PBEsol ΔSCF on r2SCAN+rVV10 geometries predicts that a surface Al atom (bonded to 6 Ni and 3 Al, and to Cl and W of the adsorbate; 0.1 Å above the adsorbate-free surface's top heavy atom) beside intact adsorbed WCl6 on bare (110) face of NiAl (coverage 1.08 × 10¹⁴ cm⁻²) (remark: its lab check passed, but had no case like this; partly dissociated, with a bond stretched by over 18%; may be in another magnetic state; at best metastable, as a reacted form is lower) has an Al 2p3/2 chemical shift referenced to the substrate's own Al 2p3/2 line of 0.37 eV. RPBE predicts that a single W adatom on Al(111) with Zn in a quarter of its top layer (remark: the same calculation in r2SCAN+rVV10 missed its lab check on metal adatoms; the adatom is metastable, as it's lower once it enters or rearranges the surface; the adatom is partly embedded, or the surface buckles under it; functionals disagree on its spin; the added element's arrangement is assumed) has an energy of adsorption from the free atom (negative for stable adsorption) of -4.314 eV. one-shot HSE06 on r2SCAN+rVV10 orbitals and geometries predicts that a freestanding anatase (I41/amd) TiO₂ (101) slab with 6 cation layers (bare 2×1 supercell of 39 Å² with 1 Be substituting for Ti and 1 O vacancy, dopants in cation layer 2 from the surface) (remark: the same calculation in r2SCAN+rVV10 missed its lab check) has an E_seg of Be from mid-film, negative = favorable of -0.122 eV per Be. HSE06 on r2SCAN geometries gives an O atom (bonded to 1 In and 2 Ga; 3.16 Å from the defect) at an O vacancy (charge 0; the missing O was bonded to 1 Ga and 2 Zn; nearest metals Zn at 1.5 Å, Ga at 1.7 Å, Zn at 1.9 Å, Ga at 3.2 Å and In at 3.6 Å) in amorphous phase of In-Ga-Zn-O with 1:4:1 cation stoichiometry (remark: such values missed their lab check; a learned potential made the glass; includes a lasting rearrangement of the glass) a ¹⁷O quadrupolar coupling constant C_Q of 6.13 MHz. r2SCAN meta-GGA predicts that an In atom (bonded to 6 O; to 5 O without the defect; 2.89 Å from the defect) at interstitial H (charge +1; as a hydroxyl; nearest metals In at 2.6 Å, In at 2.7 Å, In at 2.7 Å, In at 2.8 Å and In at 2.9 Å) in amorphous In-Zn mixed oxide with a molar In-to-Zn ratio of 1:1 (remark: not checked against measurements; a learned potential made the glass; without the cell's charged background, about 0.2 eV higher per unit of positive charge; with the core hole its sign may differ) has an initial-state indium 1s core-electron binding energy minus its mean value in the film without defects of 0.09 eV and a ΔE_B(In 1s, initial state) with respect to the same site in the defect-free cell of 0.23 eV. r2SCAN+rVV10 predicts that GaN(101̄0) (one NH₂ per top Ga, one H per top N) after HF adsorption of 8.1 nm⁻² (simulation cell with a 0.99 nm² cross-section parallel to the surface) has an initial mean Bader charge of surface N later bonded to 1 added H of -1.31 e and a mean net atomic charge (Bader) after modification, surface N with 1 added H neighbors of -1.27 e. RPBE//rev-vdW-DF2 predicts that SiHI2 adsorbed on Ni/Si-terminated NiSi(111) precovered with 8.6 CO per nm² (1.16 nm² cell) (remark: the same calculation in rev-vdW-DF2 missed its lab check on clean surfaces; the layer rearranges into a higher form than its reference, and a lower one may exist) has a formation energy relative to HI(g), SiH₄(g) and H₂(g) of 0.61 eV. r2SCAN meta-GGA gives nickel replacing boron in c-BN (M_tot = 2 μ_B at q = -1, M_tot = 1 μ_B at q = -2) (remark: such values missed their lab check) a photoluminescence linewidth at 0 K for recombination of a valence-band hole with the defect in charge state -2 of 0.50 eV.